Simulation summary

At the r2SCAN ΔSCF on r2SCAN+rVV10 geometries level, an N atom (in C16H41HfN4; bonded to 2 C and Hf; one of 3 alike) of reacted Hf(NEt2)4 (turned into C16H41HfN4 (with H from the slab, on O)) on (1̄11)-oriented monoclinic HfO₂ after surface hydroxylation (2.3 × 10¹⁴ terminal and 2.3 × 10¹⁴ bridging OH groups/cm²) (at a coverage of 0.57/nm²) (remark: not checked against measurements; other products may be lower) shows a ΔBE(N 1s) relative to N bonded to 2 C and Hf in Hf(NEt2)4(g) of -0.57 eV, an initial-state part of the N 1s shift (relative to N bonded to 2 C and Hf in gaseous Hf(NEt2)4) of 0.30 eV and a final-state (screening) part of the N 1s shift (relative to N bonded to 2 C and Hf in gaseous Hf(NEt2)4) of -0.87 eV.